First-principles data

When MoW2Co (space group Ama2) is calculated with r²SCAN, the DOS near EF (about ±0.4 eV) is 0.772 states/eV per atom, the spin polarisation in the vicinity of the Fermi level is -20.55 %, the highest phonon frequency at q = 0 for the cell used in the calculation is 289.8 cm^-1, the highest spin moment of any atom is 1.680 μ_B and the alloy formation enthalpy from the Pm-3n parent compounds Mo3Co and W3Co is -2.813 meV atom⁻¹.

We ran LDA on Mg4Nb2Pd3Au3 (space group I4/mmm) and found that its DOS near EF (about ±0.4 eV) is 0.525 states/eV per atom.

When Sr2PtZnN (space group P4/mmm) is calculated with WC, the DOS near EF (about ±0.4 eV) is 0.589 states/eV per atom and the highest phonon frequency at q = 0 for the cell used in the calculation is 911.2 cm^-1.

We ran GGA-PBEsol on HfTi2C3 (space group P-3m1) (at p = 5 GPa) and found that its DOS near EF (about ±0.4 eV) is 0.136 states/eV per atom.

We ran optPBE-vdW on HfFeS2 (space group P-31m) (remark: not the ground state) and found that its DOS near EF (about ±0.4 eV) is 0.724 states/eV per atom, its spin polarisation in the vicinity of the Fermi level is -40.75 % and its highest spin moment of any atom is 2.652 μ_B.

When HfNb3AuIn (space group P1) is calculated with rMS-RPBEl, the DOS near EF (about ±0.4 eV) is 0.778 states/eV per atom.

When BaGa2SiIn (space group Fmm2) is calculated with GGA-PBEsol, the DOS near EF (about ±0.4 eV) is 0.262 states/eV per atom and the alloy formation enthalpy from the I4mm parent compounds BaGa3In and BaSi3In is -15.24 meV atom⁻¹.

When Ni2Cu3Al2 (space group C2/m) is calculated with BEEF-vdW, the DOS near EF (about ±0.4 eV) is 0.423 states/eV per atom.

We ran LDA on cubic SrNbO3 and found that its DOS near EF (about ±0.4 eV) is 0.236 states/eV per atom.

When NbO2 (space group Cm) is calculated with HSE06+D3(BJ), the DOS near EF (about ±0.4 eV) is 0.307 states/eV per atom.

When Mn2AlPd9 (space group P-3m1) is calculated with GGA-PBEsol, the DOS near EF (about ±0.4 eV) is 0.848 states/eV per atom, the spin polarisation in the vicinity of the Fermi level is 7.24 %, the G_VRH is 68.04 GPa, the Young's modulus (Voigt–Reuss–Hill average) is 182.0 GPa, the highest phonon frequency at q = 0 for the cell used in the calculation is 246.9 cm^-1 and the highest spin moment of any atom is 3.820 μ_B.

When AlB2 (space group P6/mmm) is calculated with M11-L, the DOS near EF (about ±0.4 eV) is 0.120 states/eV per atom.

We ran r²SCAN on Ti3Sn (space group Pm-3m) and found that its DOS near EF (about ±0.4 eV) is 1.350 states/eV per atom.

When VNbWP3 (space group R3) is calculated with r²SCAN, the DOS near EF (about ±0.4 eV) is 0.439 states/eV per atom and the highest phonon frequency at q = 0 for the cell used in the calculation is 445.6 cm^-1.

When Pb4Cu2SeTe5 (space group P3m1) is calculated with GGA-PBEsol, the DOS near EF (about ±0.4 eV) is 0.428 states/eV per atom.

When TiMnAlGa (space group I4/mmm) is calculated with HSE06 (remark: doubtful: the cells may be in different spin or electronic states, so their differences needn't come from the stated change), the DOS near EF (about ±0.4 eV) is 0.388 states/eV per atom, the spin polarisation in the vicinity of the Fermi level is -16.26 % and the alloy formation enthalpy from the P4/mmm parent compounds TiMnAl2 and TiMnGa2 is -3.741 meV atom⁻¹.

We ran r²SCAN on BaRh2GaAs (space group I4mm) and found that its DOS near EF (about ±0.4 eV) is 0.313 states/eV per atom.

When MoRu3Al2 (space group P4/mmm) is calculated with GGA-PBEsol, the DOS near EF (about ±0.4 eV) is 0.646 states/eV per atom and the highest phonon frequency at q = 0 for the cell used in the calculation is 357.1 cm^-1.

We ran r2SCAN+rVV10 on SnIn4Te7 (space group P-3m1) and found that its DOS near EF (about ±0.4 eV) is 0.291 states/eV per atom.

When Ba3Cu2AgO6 (space group C2/m) is calculated with r²SCAN, the DOS near EF (about ±0.4 eV) is 0.180 states/eV per atom, the highest phonon frequency at q = 0 for the cell used in the calculation is 473.1 cm^-1 and the alloy formation enthalpy from the P4/mmm parent compounds BaCuO2 and BaAgO2 is -13.55 meV atom⁻¹.

When NbWRu6Si4 (space group I4/mmm) is calculated with LDA, the DOS near EF (about ±0.4 eV) is 0.507 states/eV per atom.

We ran LDA on In4AsN3 (space group Pm-3m) and found that its DOS near EF (about ±0.4 eV) is 0.338 states/eV per atom.

When Co4Ni4AsP3 (space group I4mm) is calculated with r2SCAN+SOC, the DOS near EF (about ±0.4 eV) is 0.356 states/eV per atom.

When CrHfAs2 (space group P-3m1) ((0001) plane strained biaxially by +2%) is calculated with r²SCAN, the DOS near EF (about ±0.4 eV) is 0.454 states/eV per atom, the highest phonon frequency at q = 0 for the cell used in the calculation is 240.3 cm^-1, the highest spin moment of any atom is 3.198 μ_B, the strain energy per atom is 8.168 meV atom⁻¹ and the mean in-plane stress σ∥ (positive = tensile) is 3.486 GPa.

When Ta4NiIr7 (space group C2/m) is calculated with OFR2, the DOS near EF (about ±0.4 eV) is 0.576 states/eV per atom.

We ran AM05 on Ca3FeCu2O6 (space group C2/m) and found that its DOS near EF (about ±0.4 eV) is 0.210 states/eV per atom, its spin polarisation in the vicinity of the Fermi level is -41.90 % and its highest spin moment of any atom is 2.678 μ_B.

We ran r2SCAN+rVV10 on BaZnGe (space group Cmcm) and found that its DOS near EF (about ±0.4 eV) is 0.283 states/eV per atom.

When Fe3Zn (space group R-3m) is calculated with LDA, the DOS near EF (about ±0.4 eV) is 1.027 states/eV per atom, the spin polarisation in the vicinity of the Fermi level is -8.70 % and the highest spin moment of any atom is 2.284 μ_B.

When Co2CuSn (space group P4/mmm) is calculated with rVV10, the DOS near EF (about ±0.4 eV) is 1.076 states/eV per atom, the spin polarisation in the vicinity of the Fermi level is -50.46 % and the highest spin moment of any atom is 0.621 μ_B.

We ran MS2 on NiPdIn4 (space group P4/mmm) (remark: doubtful) and found that its DOS near EF (about ±0.4 eV) is 0.372 states/eV per atom.

We ran mBEEF on Ta2NbV3Mn6 (space group Cmmm) ((010) plane strained biaxially by +1%) and found that its DOS near EF (about ±0.4 eV) is 0.357 states/eV per atom.

When Sc6AsP2S3 (space group C2/m) is calculated with TPSS, the DOS near EF (about ±0.4 eV) is 0.385 states/eV per atom.